[r²SCAN] Ga2O3 (gallium oxide) (C2/m, no. 12), β-gallia-type structure, axes b < c < a, β = 104°, in hydrostatic tension (remark: past the peak, where the crystal may have given way; past the first instability in r2SCAN): length of the most stretched Ga–O bond at 5% mean linear strain = 3.006 angstrom